G0W0 with the Bethe-Salpeter equation (from r2SCAN) predicts that SrHg3Ti4O12 (space group C2/m) has an energy of the lowest-lying direct excitonic state at the G₀W₀+BSE level of 2.79 eV and a theoretical excitonic binding energy entering the optical bandgap of 0.47 eV. G0W0 with the Bethe-Salpeter equation (from r2SCAN) predicts that NaLiMo2O2Br2F8 (space group #2) has an energy of the lowest-lying direct excitonic state at the G₀W₀+BSE level of 1.46 eV.